Calculated properties

ordered Mg₀.₂₅Zn₀.₇₅O (space group No. 156), Cl-on-O substitution (Cl_O) (site 1 of 4), 1 of 16 replaced by SevenNet-l3i5 (machine-learned potential) => substitutional energy 2.00 eV
baddeleyite-type TaNO, P-on-O substitution (P_O), 1 of 8 replaced by PBE => substitutional energy 7.47 eV
cubic SrSi₂, Ge-on-Si substitution (Ge_Si), 1 of 16 replaced by LDA (remark: doubtful: it includes the strain energy of another functional's geometry) => substitutional energy -0.08 eV
TiSi₄C₅ (space group No. 160), P-on-Si substitution (P_Si) (site 2 of 4), 1 of 16 replaced by PBEsol => substitutional energy 0.86 eV
HfZrTiN₃ (space group No. 156), Nb-on-Ti substitution (Nb_Ti), 1 of 4 replaced by r2SCAN => substitutional energy 1.37 eV
C15 HfZn₂ (space group No. 227), Zr-on-Hf substitution (Zr_Hf), 1 of 8 replaced by PW91 (remark: doubtful: it includes the strain energy of another functional's geometry) => substitutional energy -0.24 eV
CdNiTi₂O₆ (space group No. 146), Ag-on-Cd substitution (Ag_Cd), 1 of 4 replaced by PW91 (remark: doubtful: it includes the strain energy of another functional's geometry) => substitutional energy 2.69 eV
MgZn₂O₃ (space group No. 8), Al-on-Zn substitution (Al_Zn) (site 2 of 4), 1 of 12 replaced by PET-OMat-S+D3(BJ) (machine-learned potential) => substitutional energy -2.93 eV
B2 BeCo, Fe-on-Be substitution (Fe_Be), 1 of 16 replaced by PBE (remark: doubtful) => substitutional energy 0.75 eV
rutile IrO₂, Ta-on-Ir substitution (Ta_Ir), 1 of 8 replaced by r2SCAN (remark: doubtful) => substitutional energy -6.39 eV
ordered Ga₀.₅In₀.₅N (space group No. 166), Si-on-In substitution (Si_In), 1 of 7 replaced by LDA (remark: doubtful: it includes the strain energy of another functional's geometry) => substitutional energy -1.56 eV
LaOH (space group No. 129), Cl-on-O substitution (Cl_O), 1 of 8 replaced by SevenNet-l3i5 (machine-learned potential) => substitutional energy 2.63 eV